{"compound": "a-InGaZnO4 at a low density of 4.75 g/cm³", "system": "O atom (bonded to 2 In and 1 Zn; 2.74 Å from the defect) at an O vacancy holding one H (charge +1; as H on metal; the missing O was bonded to 2 In and 1 Zn; nearest metals In at 1.7 Å, In at 2.4 Å, Ga at 3.1 Å, Zn at 3.3 Å and In at 3.6 Å)", "method": "r²SCAN", "remark": "such values missed their lab check; a learned potential made the glass", "¹⁷O C_Q [MHz]": 5.13, "asymmetry parameter η of the electric field gradient tensor": 0.35}
{"compound": "gaseous Hf(NEtMe)2", "system": "name: bis(ethylmethylamido)hafnium", "method": "binary-encounter-Bethe (BEB) theory on Hartree-Fock orbitals with an ωB97M-V threshold", "remark": "not checked against measurements; Hartree-Fock's electronic state may differ from DFT's", "peak electron-impact total ionization cross section (TICS) [Å²]": 26.2, "electron kinetic energy at the ionisation cross-section peak (E_peak) [eV]": 70}
{"compound": "reaction AlH3(N(CH3)3)* → AlH2(N(CH3)3)* + H* on Al-terminated RuAl(100) precovered with 14.9 Al per nm²", "system": "1.07 nm² cell", "method": "rev-vdW-DF2", "remark": "the layer is metastable", "breaking Al-H bond distance at the TS [Å]": 2.12, "transition-state imaginary-mode wavenumber with immobile slab atoms, sign dropped [cm⁻¹]": 43, "zero-point energy contribution to the forward activation barrier [eV]": -0.01}
{"compound": "amorphous Si3N4 with 4.3 NH2 and 4.3 NH per nm²", "system": "tetrakis(dimethylamido)hafnium adsorbed on a full inhibitor layer of CF3COOH (bound by CF3COOH + NH2* → C2O2F3* + NH3; 3.4 per nm²), 1.16 nm² cell, gas at 10 Pa", "method": "transition-state theory on r²SCAN+rVV10", "remark": "not checked against measurements; one patch of a glass that a learned potential made; the slab has a lower form; with estimated vibrations", "log10 of the equilibrium fractional coverage of the molecular (non-dissociated) precursor state at 250 °C, ignoring its reactions": -7.7}
{"compound": "electron-attachment-induced NH2 loss from gas-phase SiH2(NH2) giving SiH2⁻", "method": "ωB97M-V//ωB97X-D3(BJ)", "remark": "not checked against measurements", "thermodynamic threshold energy at 0 K [eV]": 2.37}
{"compound": "CH3NH2* → CH2NH2* + H* on Si-terminated TiSi(210) (b < c < a)", "method": "optB88-vdW//rev-vdW-DF2", "remark": "the same calculation in rev-vdW-DF2 missed its lab check", "forward activation barrier from the adsorbed reactant [eV]": 1.31, "apparent activation energy relative to the gas-phase reactant [eV]": -0.10}
{"compound": "2H-WSe2", "space_group": "P63/mmc", "system": "Ca on W's site, in the growth that favours it most, with chemical potentials relative to the elements of -4.65 eV for Ca and -1.83 eV for W", "method": "r²SCAN+rVV10 with HSE06 band edges", "remark": "the defect may not keep this charge in a larger cell; not checked against measurements", "E_f(q = +1, E_F = E_VBM) [eV]": 4.60}
{"compound": "electron-impact cracking of SF2Br gas to SF2⁺ + Br + 2e⁻", "method": "PBE0-D3(BJ)//ωB97X-D3(BJ)", "remark": "not checked against measurements", "thermodynamic threshold energy at 0 K [eV]": 10.70}